Simulation summary

Within r2SCAN+rVV10, O vacancy in the vicinity of the a-InGaZnO4/a-SiO2 interface (model no. 2) (1.8 Å into the amorphous SiO2 from interface 1, total charge 0, reaction: Si-Si + HF → Si-F + H-Si) (remark: one path at one site in one model; may include a change elsewhere in the stack; not checked against measurements) is found to have a transition-state energy relative to the isolated neutral site and gas-phase HF of 0.50 eV and a final-state energy on the reaction path, measured from the unreacted neutral site and isolated HF of -3.34 eV.